DFT results

formula  symmetry  case  functional  remark  activation energy of diffusion at a fixed vacancy concentration [eV]
MoP  P-6m2  Mn migration by the vacancy mechanism, on Mo's site, paired with a vacancy of Mo  RPBE on r²SCAN geometries  the same calculation in r2SCAN missed its lab check  3.57
NbC  Fm-3m  vacancy-mediated Mn diffusion, substituting for C, as a complex with a vacant C site  PBEsol on r²SCAN geometries  the same calculation in r2SCAN missed its lab check; the ideal crystal is unstable in this method  1.89
IrSi  Pnma  vacancy-mediated Zn diffusion, replacing silicon, paired with a silicon vacancy, b the shortest and c the longest axis  optB86b-vdW on r²SCAN geometries  the same calculation in r2SCAN missed its lab check  0.77
MoSi2  I4/mmm  Nb migration by the vacancy mechanism, on Mo's site, paired with a vacancy of Mo  r²SCAN  this method missed its lab check; may not be converged with the cell's size; a structure wasn't relaxed in its final electronic state; an upper bound  6.34
OsAl  Pm-3m  vacancy-mediated Au diffusion, substituting for Os, as a complex with a vacant Os site  RPBE on r²SCAN geometries  the same calculation in r2SCAN missed its lab check; an upper bound  2.70
HfC  Fm-3m  Au migration by the vacancy mechanism, on C's site, paired with a vacancy of C  optB86b-vdW on r²SCAN geometries  the same calculation in r2SCAN missed its lab check  3.74
Ti2AlN  P63/mmc  vacancy-mediated La diffusion, substituting for Al, as a complex with a vacant Al site  PBEsol on r²SCAN geometries  the same calculation in r2SCAN missed its lab check  0.12
Pd2Si  P-62m  vacancy-mediated Mg diffusion, substituting for Pd, as a complex with a vacant Pd site  RPBE on r²SCAN geometries  the same calculation in r2SCAN missed its lab check; the whole cell distorts, so it may depend on the cell's size  1.04